| formula | space group | system | method | remark | ΔE_sub [eV] |
|---|---|---|---|---|---|
| AlCoCu | F-43m | Zn_Cu defect, 1 out of 8 | LDA | doubtful: it includes the strain energy of another functional's geometry | 0.0 |
| ordered Cd0.5Hg0.5Se0.25Te0.75 | Pmm2 | Br_Te defect (site 1 of 2), 1 out of 12 | HSE06 | doubtful: it includes the strain energy of another functional's geometry | 0.1 |
| Ti2In | Cmcm | Mg substituting for In, 1 in 12 | LDA | doubtful: it includes the strain energy of another functional's geometry | 1.2 |
| TlBr | P63/mmc | Zn substituting for Tl, 1 in 18 | r2SCAN+rVV10 | - | 1.8 |
| SnTaTi2 | P42/mmc | Hf_Ti defect, 1 out of 16 | PET-OMat-S (machine-learned potential) | - | 0.2 |
| Ag2Al7Y3 | C2/m | Sn_Al defect (6-fold site), 1 out of 21 | LDA | doubtful: it includes the strain energy of another functional's geometry | 0.3 |
| MgO3Zn2 | Pm | Al_Zn defect (site 4 of 4), 1 out of 16 | PET-OMat-S (machine-learned potential) | - | -3.2 |
| ordered PbSe0.4Te0.6 | C2/m | Li_Pb defect (next to 6 Se), 1 out of 15 | PBEsol | - | -0.3 |